perovskite SnMnO3 (Pnma, No. 62) by r²SCAN+U -> O 2p PDOS per atom integrated over occupied states 5.1, occupied O 2p band center relative to the valence band maximum -3.16 eV
Cs3UNp2Se6 (C2/m) by r²SCAN+rVV10 -> Cs 5p PDOS per atom integrated over occupied states 6.0, occupied Cs 5p band center relative to the valence band maximum -9.99 eV, U 6d PDOS per atom integrated over occupied states 1.9, U 5f PDOS per atom integrated over occupied states 3.2, occupied U 5f band center relative to the valence band maximum -0.29 eV, Np 6d PDOS per atom integrated over occupied states 1.9
barium yttrium iron oxide (Ba4YFe3O12) (P-1, No. 2) by r²SCAN+U -> O 2p PDOS per atom integrated over occupied states 5.1, occupied O 2p band center relative to the valence band maximum -2.63 eV
U2Pt2Sn (P42/mnm) by r2SCAN -> U 6d PDOS per atom integrated over occupied states 2.7, occupied U 6d band center relative to the Fermi level -3.28 eV, U 5f PDOS per atom integrated over occupied states 3.0, occupied U 5f band center relative to the Fermi level -0.81 eV, Pt 5d PDOS per atom integrated over occupied states 8.7, occupied Pt 5d band center relative to the Fermi level -4.00 eV
ZnGe13Si17P (P1, No. 1) by r2SCAN -> Zn 3d PDOS per atom integrated over occupied states 9.9, occupied Zn 3d band center relative to the Fermi level -6.88 eV, Ge 4s PDOS per atom integrated over occupied states 1.3, occupied Ge 4s band center relative to the Fermi level -9.06 eV, Ge 4p PDOS per atom integrated over occupied states 2.7, occupied Ge 4p band center relative to the Fermi level -3.48 eV
calcium cobalt silver phosphide (CaCoAgP) (P4/nmm, No. 129) by r2SCAN -> Co 3d PDOS per atom integrated over occupied states 8.0, occupied Co 3d band center relative to the Fermi level -2.24 eV, Ag 4d PDOS per atom integrated over occupied states 9.9, occupied Ag 4d band center relative to the Fermi level -4.88 eV, P 3p PDOS per atom integrated over occupied states 4.1, occupied P 3p band center relative to the Fermi level -4.34 eV
UPaSbN2 (I4mm, No. 107) by r2SCAN -> N 2p PDOS per atom integrated over occupied states 3.6, occupied N 2p band center relative to the Fermi level -4.04 eV
C14H17N3O4S (P-1, No. 2) by r²SCAN+rVV10 -> N 2p PDOS per atom integrated over occupied states 3.6, occupied N 2p band center relative to the valence band maximum -5.92 eV, S 3p PDOS per atom integrated over occupied states 4.5, occupied S 3p band center relative to the valence band maximum -1.81 eV
Ti3GaC (Pmmm) by r2SCAN -> C 2p PDOS per atom integrated over occupied states 3.4, occupied C 2p band center relative to the Fermi level -3.83 eV
PbCuAsO4 (P-1) by r2SCAN -> Pb 6s PDOS per atom integrated over occupied states 1.9, occupied Pb 6s band center relative to the valence band maximum -6.41 eV, Pb 6p PDOS per atom integrated over occupied states 1.0, occupied Pb 6p band center relative to the valence band maximum -4.27 eV, Cu 3d PDOS per atom integrated over occupied states 9.6, occupied Cu 3d band center relative to the valence band maximum -1.15 eV
Co2Ni3Rh (C2/m) by r2SCAN -> Co 3d PDOS per atom integrated over occupied states 7.7, occupied Co 3d band center relative to the Fermi level -2.92 eV, Ni 3d PDOS per atom integrated over occupied states 8.8, occupied Ni 3d band center relative to the Fermi level -2.36 eV, Rh 4d PDOS per atom integrated over occupied states 8.3, occupied Rh 4d band center relative to the Fermi level -3.28 eV
intermetallic Fe2RuRh9 (P4/mmm, No. 123) by r2SCAN -> Fe 3d PDOS per atom integrated over occupied states 6.4, occupied Fe 3d band center relative to the Fermi level -3.73 eV, Ru 4d PDOS per atom integrated over occupied states 7.1, occupied Ru 4d band center relative to the Fermi level -3.16 eV, Rh 4d PDOS per atom integrated over occupied states 8.2, occupied Rh 4d band center relative to the Fermi level -3.03 eV
CuGdOS (P4/nmm, No. 129) by r2SCAN -> O 2p PDOS per atom integrated over occupied states 4.8, occupied O 2p band center relative to the valence band maximum -3.76 eV, S 3p PDOS per atom integrated over occupied states 4.9, occupied S 3p band center relative to the valence band maximum -3.90 eV
U2Co21B6 (Fm-3m) by r2SCAN -> B 2p PDOS per atom integrated over occupied states 2.9, occupied B 2p band center relative to the Fermi level -4.64 eV
intermetallic NdCuIn (P-62m, No. 189) by r2SCAN -> Nd 5d PDOS per atom integrated over occupied states 2.3, occupied Nd 5d band center relative to the Fermi level -1.97 eV, Cu 3d PDOS per atom integrated over occupied states 9.7, occupied Cu 3d band center relative to the Fermi level -3.16 eV, In 5s PDOS per atom integrated over occupied states 1.2, occupied In 5s band center relative to the Fermi level -5.68 eV
UHICl (R3m, No. 160) by r²SCAN+rVV10 -> U 6d PDOS per atom integrated over occupied states 1.9, occupied U 6d band center relative to the valence band maximum -4.69 eV, U 5f PDOS per atom integrated over occupied states 3.2, occupied U 5f band center relative to the valence band maximum -0.31 eV, H 1s PDOS per atom integrated over occupied states 1.1, occupied H 1s band center relative to the valence band maximum -4.36 eV